Compound; Space group; Method; Result
FO2SeTl; P2_1/m; r2SCAN+rVV10; "electrons per atom (filled shells, Tl 6s) 1.9; band centre from the valence band top (filled shells, Tl 6s) -2.48 eV; electrons per atom (filled shells, Tl 6p) 0.5; band centre from the valence band top (filled shells, Tl 6p) -3.27 eV; electrons per atom (filled shells, Se 4p) 2.1; band centre from the valence band top (filled shells, Se 4p) -5.14 eV"
FI2InV; P4/mmm; r2SCAN+U+rVV10; volume 27 Å³/atom
rhombohedral BiAlO3; R3c; r2SCAN shifted to the HSE06 gap + spin-orbit coupling; "refractive index at long wavelengths 2.35; electronic permittivity 5.52; refractive index at 589 nm 2.45; birefringence at long wavelengths 0.066; birefringence at 589 nm 0.089; Abbe number 18"
AuO4PdRb2; Amm2; r2SCAN; energy of formation -0.9 eV/atom
O3PdSr; P6_3mc; r2SCAN; "nearest neighbours (Pd–O) 1.99 Å; nearest neighbours (Sr–O) 2.58 Å"
Cu2MgSnTe4; P-42m; r2SCAN+rVV10; "elastic constant (C11) 64.9 GPa; elastic constant (C12) 41.8 GPa; elastic constant (C13) 41.7 GPa; elastic constant (C33) 67.7 GPa; elastic constant (C44) 24.7 GPa; elastic constant (C66) 27.2 GPa"
Ta6W3Ru; P21/m; r2SCAN; volume 17 Å³/atom
MnNi4Pt5; Pmmm; r2SCAN; "magnetisation 0.059 T; spin polarisation at Fermi level -62 %"
Y4Pt3Zn; Pmm2; r2SCAN; "states at Fermi level with spin-orbit coupling 0.55 per eV per atom; cohesive energy with spin-orbit coupling 5.25 eV/atom"
CsCmTe4; P4/nbm; r2SCAN+rVV10 shifted to the HSE06 gap; "refractive index at 589 nm (across c) 4.25; refractive index at 589 nm (along c) 2.56"
As2IrSc6; P-62m; r2SCAN; "width of hyperbolic range 0.00 eV; mean interband ε2 from 800 to 2500 nm 30"
NaLiGaI3; P21/m; r2SCAN+rVV10; "mean Bader charge (Na) 0.88 e; mean Bader charge (Li) 0.89 e; mean Bader charge (Ga) 0.56 e; mean Bader charge (I) -0.77 e"
Gd2GeO5; Pnma; r2SCAN; calculated least direct gap 4.28 eV
Ga4In; I4/mmm; r2SCAN; resistivity times mean free path along worst axis 16.9 ×10⁻¹⁶ Ω m²
MgZrMn2Ge2; P4mm; r2SCAN; "mean Bader basin volume (Mg) 6.2 Å³; mean Bader basin volume (Zr) 16.1 Å³; mean Bader basin volume (Mn) 14.0 Å³; mean Bader basin volume (Ge) 26.7 Å³"
Au2Ga5Mg4; P2/m; r2SCAN; elastic constant (C46) 0.4 GPa